Task: estimate the PBEsol result for orthorhombic Co$_{10}$NiPtAl$_{4}$ [Imm2, #44] (-4.5% uniaxial strain parallel to [100]).
Answer: V/N 11.1 Å3/atom

Q: What does PBEsol give for tetragonal BaRuGa6 [P4/mmm]?
A: The enthalpy of formation is -0.34 eV atom⁻¹.

Task: estimate the r²SCAN result for Pt4Ni3PdAu4Ga4 [I4mm].
Answer: V/N 14.5 Å3/atom

Task: estimate the PBEsol result for orthorhombic Pb$_{3}$SeTe$_{2}$ [Cmmm, #65] (external pressure of 2 GPa).
Answer: electronic density of states near the Fermi level (within about 0.2 eV) 0.565 states/eV per atom

Task: estimate the r²SCAN+rVV10 result for monoclinic C$_{5}$H$_{5}$NO$_{3}$S [P2$_{1}$/c, #14] (external pressure of 4 GPa).
Answer: m$_{e}$* 1.67 m_e

Task: estimate the PET-OMat-S (machine-learned potential) result for rhombohedral HfZrV$_{2}$N$_{4}$ [R3m, #160] (remark: without LO-TO splitting).
Answer: ω$_{max}$(Γ) 552 cm^-1

Task: estimate the revTPSS result for trigonal LiHf$_{2}$Cl$_{6}$ [P-31m, #162] (external pressure of 2 GPa).
Answer: electronic density of states near the Fermi level (within about 0.2 eV) 0.755 states/eV per atom

Q: What does r²SCAN give for hexagonal In$_{3}$Sn [P6$_{3}$/mmc, #194]?
A: The spectral reflectance at 589 nm is 90.83 %, the optical constant n at 589 nm is 1.035, the extinction coefficient k at 589 nm is 6.403, the optical constant n at 193 nm is 0.159 and the extinction coefficient k at 193 nm is 1.878.

Q: What does MACE-MPA-0 (machine-learned potential) give for rhombohedral Mo$_{3}$Co$_{3}$Al$_{2}$ [R32, #155]?
A: The lowest optical phonon frequency at Γ (imaginary shown as negative) is 37.85 cm^-1.

Task: estimate the HSE06+D3(BJ) result for triclinic SnTeS$_{4}$ [P-1, #2] ((100) plane strained biaxially by +1%).
Answer: calculated VBM–CBM gap 1.53 eV

Q: What does r²SCAN give for rhombohedral NaLaZr$_{2}$O$_{6}$ [R3, #146] (-1.5% uniaxial strain parallel to [1-100])?
A: The calculated VBM–CBM gap is 4.45 eV.

Task: estimate the PBEsol+D3 result for trigonal Ga$_{2}$Al$_{2}$SbAs$_{3}$ [P3m1, #156] (remark: doubtful: it includes the strain energy of another functional's geometry).
Answer: enthalpy of formation -0.26 eV atom⁻¹